Calculated properties

* monoclinic hafnium oxide, H-Sr pair (Hᵢ–Sr(Hf)), total spin moment of 1 μB in the +2 charge state and 0 μB in the +1 charge state, with a metastable structure in the +1 charge state: HISS (remark: the host also self-traps holes; such values missed their lab check) vertical absorption energy for exciting a valence band electron to the defect at charge +2 2.38 eV